Computed values

According to WC, SrCa3Ge2O8 (Amm2) (remark: doubtful: it includes the strain energy of another functional's geometry) has an enthalpy of mixing ΔH<sub>mix</sub> from the I4/mmm end members Ca<sub>2</sub>GeO<sub>4</sub> and Sr<sub>2</sub>GeO<sub>4</sub> of 8.925 meV/atom.
At the r2SCAN+D3(BJ) level, MgScCu<sub>2</sub>Ga<sub>2</sub> (11-20) (P-3m1) (6.4 Å thick film) shows a mean density of states in a window of roughly ±0.2 eV centred on E<sub>F</sub> of 0.583 states/eV per atom.
According to r²SCAN, a neutral tantalum-on-tungsten antisite defect (Ta<sub>W</sub>) in Zr<sub>2</sub>TaWC<sub>4</sub> (P2/m) (32 atoms/cell) has an average outward movement of the atoms coordinating the defect site of 0.009 angstrom and a max. displacement of host atoms of 0.019 angstrom.
At the GGA-PBEsol level, Fe<sub>5</sub>Ni<sub>6</sub>Cu (Cmmm) shows a lowest optical phonon frequency at Γ (imaginary shown as negative) of 150.0 cm-1.